When Fe(BF4)F [C2/c] is calculated with r2SCAN+U, the mean Bader charge on iron atoms is 1.64 e, the mean Bader charge on boron atoms is 2.52 e and the mean Bader charge on fluorine atoms is -0.83 e.
We ran r2SCAN on Ni7GaP2 [I4/mmm] and found that its mean Bader charge on nickel atoms is 0.04 e, its mean Bader charge on gallium atoms is 0.43 e and its mean Bader charge on phosphorus atoms is -0.36 e.